{"compound": "free-standing (110) film of 10 cation layers cut from zinc blende (F-43m) ZnO", "system": "indices based on a 4.5 × 4.5 × 4.5 Å unit cell, bare surfaces", "method": "r2SCAN+rVV10", "remark": "not checked against measurements; the k-mesh can miss a band edge", "mean IE of the two faces [eV]": 6.12, "electron affinity averaged over both surfaces [eV]": 4.82, "computed Eg (counting any surface states) [eV]": 1.30}
{"compound": "diamond cubic Si", "space_group": "Fd-3m", "system": "Zn-Fe pair (Zn_{Si}–Fe_{i}), charge -1, spin 3/2, about C3v symmetry, nucleus: Si with 4 Si at 2.34 to 2.37 Å, 4.44 Å from the atom with the most spin, mean of 6 alike", "method": "r2SCAN on HSE06 geometries", "remark": "the isotropic part lacks core polarization", "isotropic hyperfine interaction with the ²⁹Si nucleus [MHz]": -3.04, "axial component b of the ²⁹Si hyperfine tensor (A∥ = a + 2b) [MHz]": -0.44}
{"compound": "gas-phase reaction NbF5(SMe2) → NbF5 + Me2S", "method": "a collision-limit estimate on CCSD(T)//PBE0-D3(BJ)", "remark": "not checked against measurements", "log10(k∞,max/s⁻¹) at 200 °C": 7.9, "log10(k∞,max/s⁻¹) at 300 °C": 9.6, "log10(k∞,max/s⁻¹) at 400 °C": 10.8}
{"compound": "hydroxylated α-cristobalite SiO2(101) (single silanols, 4.9 OH/nm²)", "system": "C atom (in C4H9Cl2HfO; bonded to 3 H and C; one of 3 alike) of the adsorbed product of the step O-HfCl3* + tBuOH → O-HfCl2(OtBu)* + HCl (earlier: HfCl4 binds at O-H and loses Cl as HCl), adsorbed at a surface density of 0.61 × 10¹⁴ per cm²", "method": "r2SCAN ΔSCF on r2SCAN+rVV10 geometries", "remark": "not checked against measurements; the product may have lower forms", "core-level C 1s binding-energy shift (relative to C bonded to 3 H and C in gaseous tBuOH) [eV]": -0.28, "initial-state part of the C 1s shift (relative to C bonded to 3 H and C in gaseous tBuOH) [eV]": 0.43, "final-state (screening) part of the C 1s shift (relative to C bonded to 3 H and C in gaseous tBuOH) [eV]": -0.71}
{"compound": "bromellite (BeO)", "system": "substitutional P on the Be site, atoms exchanged with reservoirs of the pure elements", "method": "r2SCAN with HSE06 band edges", "remark": "not checked against measurements", "formation energy with the Fermi level at midgap [eV]": 9.36, "stable charge state q at midgap EF [e]": 1}
{"compound": "gas-phase reaction AsMe2Et → AsMe2 + Et", "method": "a collision-limit estimate on CCSD(T)//PBE0-D3(BJ)", "remark": "not checked against measurements", "log10(k∞,max/s⁻¹) at 200 °C": -9.4, "log10(k∞,max/s⁻¹) at 300 °C": -4.4, "log10(k∞,max/s⁻¹) at 400 °C": -0.9}
{"compound": "OH-terminated a-WO3 (4.1 OH/nm²) as a model for tungsten native oxide", "system": "reaction MoCl5 → MoCl4* + Cl* at a full inhibitor layer of (dimethylamino)trimethylsilane (bound by SiMe3(NMe2) + H* → SiC3H9* + C2H7N; 2.7 per nm²), less one molecule per cell,, slab cell with a surface area of 1.46 nm²", "method": "r2SCAN+rVV10", "remark": "not checked against measurements; from a constrained structure, not a true saddle; one patch of a glass that a learned potential made", "transition-state level, with the zero of energy at the separated reactants [eV]": -0.57, "ΔE‡ (from the adsorbed state) [eV]": 0.32, "change in transition-state energy on inhibition, inhibited minus uninhibited, most favourable site on each surface [eV]": 0.17}
{"compound": "gas-phase reaction InCl2(NHiPr) → InHCl2 + HN=CMe2", "method": "ωB97M(2)//PBE0-D3(BJ)", "remark": "not checked against measurements", "enthalpy of reaction at 298 K [kJ/mol]": 85.6}
{"compound": "gas-phase dissociative electron attachment e⁻ + Si(nPr)(OMe) → Si(OMe)⁻ + nPr", "method": "CCSD(T)//ωB97X-D3(BJ)", "remark": "not checked against measurements", "thermodynamic threshold energy at 0 K [eV]": 2.53}
{"compound": "SrIn3", "space_group": "P6_3/mmc", "system": "after r2SCAN structural relaxation", "method": "r2SCAN+SOC", "ballistic conductance per unit area across the (0001) plane [×10¹⁵ S/m²]": 0.605, "ballistic conductance per unit area across the (10-10) plane [×10¹⁵ S/m²]": 0.421, "ballistic conductance per unit area across the (11-20) plane [×10¹⁵ S/m²]": 0.436, "ballistic conductance per unit area across the (10-11) plane [×10¹⁵ S/m²]": 0.570}
{"compound": "dissociative electron attachment to gas-phase TeOF2 yielding TeOF⁻ + F", "method": "r2SCAN-D4//ωB97X-D3(BJ)", "remark": "not checked against measurements", "thermodynamic threshold energy at 0 K [eV]": 2.30}
{"compound": "reaction TaF5(C2H4)(g) → TaF4(C2H4)(g) + F(g)", "method": "B2GP-PLYP-D3(BJ)//ωB97X-D3(BJ)", "remark": "not checked against measurements", "bond strength (BDE, 0 K) [eV]": 5.72}
{"compound": "face-centered cubic Ir", "system": "Cr-vacancy pair (Cr_{Ir}–V_{Ir}), in the most stable geometry along its diffusion pathway", "method": "RPBE", "remark": "a rival form or path lies close; the same calculation in PBEsol missed its lab check", "relaxation volume [Å³]": -7.7}
{"compound": "gas-phase dissociative electron attachment e⁻ + Ge(hmds) → Ge + hmds⁻", "system": "hmds: bis(trimethylsilyl)amido", "method": "ωB97M-V//ωB97X-D3(BJ)", "remark": "not checked against measurements; an atom's spin-orbit lowering may be too small", "thermodynamic threshold energy at 0 K [eV]": 1.13}
{"compound": "gas-phase reaction As(OEt)3 + H2O → As(OH)(OEt)2 + EtOH", "method": "PBE0-D3(BJ)", "remark": "not checked against measurements", "enthalpy of reaction at 298 K [kJ/mol]": 0.9, "ΔS of reaction at T = 298 K and p = 1 bar [J/(mol K)]": 27}
{"compound": "gas-phase reaction vtms → SiH(CH3)3 + C2H2", "system": "vtms: vinyltrimethylsilane, SiC5H12", "method": "r2SCAN-D4//PBE0-D3(BJ)", "remark": "not checked against measurements", "enthalpy of reaction at 298 K [kJ/mol]": 191.9}
{"compound": "amorphous Ga2O3", "system": "Ga atom (bonded to 6 O; to 5 O without the defect; 3.87 Å from the defect) at an O vacancy holding two H (charge +2; as one H on metal and a hydroxyl; the missing O was bonded to 3 Ga; nearest metals Ga at 1.8 Å, Ga at 1.9 Å, Ga at 2.2 Å, Ga at 2.8 Å and Ga at 2.9 Å)", "method": "HSE06 on r2SCAN geometries", "remark": "such values missed their lab check; a learned potential made the glass", "⁷¹Ga quadrupolar coupling constant C_Q [MHz]": 23.9}
{"compound": "amorphous In-Ga-Zn-O (In:Ga:Zn = 1:1:2)", "system": "O atom (bonded to 1 In, 1 Ga and 1 Zn at 1.81 to 2.10 Å), pristine structure from quench run 1", "method": "HSE06 on r2SCAN geometries", "remark": "such values missed their lab check; a learned potential made the glass", "electric quadrupole coupling constant C_Q of the O-17 nucleus [MHz]": 5.65}
{"compound": "amorphous HfO2 with 6.7 OH per 100 Å² of surface", "system": "reaction O-H* + Hf(OtBu)4 → O-Hf(OtBu)3* + tBuOH (Hf(OtBu)4 = tetrakis(tert-butoxo)hafnium) at a full inhibitor layer of bis(dimethylamino)dimethylsilane (bound by SiMe2(NMe2)2 + H* → SiC4H12N* + C2H7N; 1.7 per nm²), 1.19 nm² slab cell, gas phase at 10 Pa", "method": "transition-state theory on optB88-vdW//r2SCAN+rVV10", "remark": "not checked against measurements; a higher saddle may lie on the way; a surface atom is drawn up, over an unknown barrier; an unconfirmed saddle; crowded by its periodic images; one patch of a glass that a learned potential made; with estimated vibrations", "Arrhenius parameter Ea for the rate constant from the adsorbed state at 250 °C [eV]": 1.62, "log10(k/s⁻¹) from the adsorbed state at 250 °C": -2.9}
{"compound": "five-coordinate site of GaF3(01-12)", "system": "reaction Ga(CH3)* + 2 F* → Ga vacancy + GaF2(CH3)(g) at a top Ga atom (originally bonded to 5 F), A = 2.01 nm² per surface cell", "method": "rev-vdW-DF2//r2SCAN+rVV10", "remark": "not checked against measurements; a state may be metastable", "etch product desorption energy [eV]": 2.81}
{"compound": "gaseous Ni(O)H⁺", "system": "triplet, rearranged, cation of: hydridooxonickel", "method": "ωB97X-D3(BJ)", "harmonic frequency ω_1 (of 3 modes, lowest first) [cm⁻¹]": 605, "harmonic frequency ω_2 (of 3 modes, lowest first) [cm⁻¹]": 756, "harmonic frequency ω_3 (of 3 modes, lowest first) [cm⁻¹]": 3788}
{"compound": "H interstitial in amorphous In-Zn-O (In:Zn = 5:1)", "system": "174-atom model no. 6", "method": "HSE06 + transition-state theory with r2SCAN prefactors", "remark": "a learned potential made the glass; the activation energy is too high, to judge by measurements", "Ea(D) of the defect (q = +1, 100–400 °C) [eV]": 1.27, "log10 D0 (cm²/s), q = +1, 100–400 °C": -1.1}
{"compound": "MoO2 adsorbed on Si-terminated Mo3Si(110)", "method": "r2SCAN+rVV10//rev-vdW-DF2", "remark": "the same calculation in rev-vdW-DF2 missed its lab check on binding energies", "adsorption Gibbs free energy ΔG_ads(T, p) at T = 200 °C and p = 10 Pa, harmonic approximation [eV]": -4.47, "adsorption Gibbs free energy ΔG_ads(T, p) at T = 300 °C and p = 10 Pa, harmonic approximation [eV]": -4.18, "adsorption Gibbs free energy ΔG_ads(T, p) at T = 400 °C and p = 10 Pa, harmonic approximation [eV]": -3.89}
{"compound": "AlN with dual cation substitution by Ca (25%) and Hf (25%) in the layered-hexagonal (h-BN-type) phase, layers held planar", "system": "fully relaxed, single Al24Ca12Hf12N48 SQS", "method": "r2SCAN+rVV10", "ECN(N)": 3.9, "mean bond length around N [Å]": 2.052}
{"compound": "InGaZnO4", "space_group": "P2/m", "system": "Al-vacancy pair (Al_{Zn}–V_{O}), with an ordered cation distribution, O site with local environment 2 Ga + 2 Zn, mean neighbour distance 2.03 Å, net spin moment 1 μB when the charge is +2 and 0 μB when it is +1, in a metastable geometry when it is +2", "method": "r2SCAN + one-dimensional multiphonon theory with HSE06 coupling", "remark": "one charge is never the lowest (negative U); the pair isn't bound at some charges; from an extrapolated curve; near or past the s-wave limit, so it only shows fast capture; such values missed their lab check badly, and real capture can be far faster", "direct nonradiative multiphonon electron capture cross section at T = 300 K, initial charge state +2 [cm²]": 6e-12}
{"compound": "Al3Sc", "space_group": "Pm-3m", "system": "Mg migration by the vacancy mechanism, on Al's site, paired with a vacancy of Al", "method": "PBEsol on r2SCAN geometries", "remark": "the same calculation in r2SCAN missed its lab check", "Ea for diffusion at constant cv [eV]": 1.04}
{"compound": "TaSi2", "space_group": "P6222", "system": "Li on Si's site, rich limits set by the pure elements or spontaneous vacancies, ignoring other compounds", "method": "optB86b-vdW on r2SCAN geometries", "remark": "not checked against measurements", "solution energy of Li under Ta-rich conditions, relative to bulk Li [eV]": 0.09, "solution energy of Li under Si-rich conditions, relative to bulk Li [eV]": 0.77}
{"compound": "the gas-phase reaction [GeF2]2 → 2 GeF2", "method": "a collision-limit estimate on PBE0-D3(BJ)", "remark": "not checked against measurements", "log10(k∞,max/s⁻¹) at 200 °C": 8.4, "log10(k∞,max/s⁻¹) at 300 °C": 10.0, "log10(k∞,max/s⁻¹) at 400 °C": 11.2}
{"compound": "Mg2Ga5", "space_group": "I4/mmm", "system": "r2SCAN structure", "method": "r2SCAN+SOC + Boltzmann transport with a constant mean free path", "remark": "not checked against measurements", "orbital magnetoresistance with the field perpendicular to the current (three-axis average, field × mean free path = 100 T nm) [%]": 3.2, "orbital magnetoresistance with the field perpendicular to the current (three-axis average, field × mean free path = 1000 T nm) [%]": 67, "orbital magnetoresistance with field parallel to current (average of three axes, B times mean free path = 100 T nm) [%]": 1.4, "orbital magnetoresistance with field parallel to current (average of three axes, B times mean free path = 1000 T nm) [%]": 22}
{"compound": "polar orthorhombic (Pca21) HfO2 with Al on 6.25% of the cation sites and Ta on 6.25% of the cation sites", "system": "fully relaxed, single Hf28Al2Ta2O64 SQS", "method": "DFT-LDA", "mean static dielectric constant at fixed strain": 21.7, "static relative permittivity εr along the long axis a at constant strain": 18.9, "clamped static relative permittivity along b": 23.9, "polar-axis (c) static dielectric constant, strain-clamped": 22.3}
{"compound": "interstitial B solute at the [001] Σ5 (310) symmetric tilt grain boundary in C1 CoSi2", "system": "Γ = 1/0.89 atoms/nm²", "method": "RPBE", "remark": "not checked against measurements; the host has moments that may be an artifact; the fracture surfaces are metastable", "Rice-Wang change in cleavage work per impurity atom (negative when embrittling), impurity at its minimum-energy site on either cleaved surface [eV]": -0.14}
{"compound": "wurtzite-structure AlN containing 12.5 at.% zinc and 4.17 at.% tungsten relative to total cations", "system": "cell and ions relaxed to zero stress, one Al40Zn6W2N48 SQS cell, single ferroelectric domain", "method": "DFT-LDA", "remark": "not checked against measurements", "C11 [GPa]": 356, "C12 [GPa]": 141, "C13 [GPa]": 115, "C33 [GPa]": 312, "C44 [GPa]": 98}